Computed values

At the DD-RSH-CAM level, germanium substituting for sulfur in Zn4SeS3 (P-43m) (chemically ordered alloy) shows a closest germanium–zinc distance, charge state -1 of 2.39 angstrom, a Ge off-site displacement, q = -1 of 0.02 angstrom, a closest germanium–zinc distance, charge state -2 of 2.34 angstrom and a Ge off-site displacement, q = -2 of 0.02 angstrom.